HgCd4Te5 (010) (#8), 9.2 Å film
functional: r2SCAN
EA: 3.87 eV